First-principles data

compound & space group & theory & DOS within ~0.4 eV of EF [states/eV per atom] \\
\hline
Ir & I4/mmm & DFT-LDA & 0.974 \\
SrPt₂GaGe & P4/nmm & HSE & 0.464 \\